Computed values

B3LYP-D4/C-PCM with 12 explicit outer waters run on [Fe(NH3)2(OH)(H2O)3]2+ cation in aqueous media, sextet state, octahedral geometry finished: ⟨r(Fe–NH₃)⟩ = 2.148 angstrom, mean bond length ⟨Fe–OH⟩ = 1.870 angstrom, mean Fe–O(H2O) bond length = 2.133 angstrom, number of hydrogen bonds accepted from the solute by outer-shell water molecules = 10, nHB accepted from outer-shell waters = 4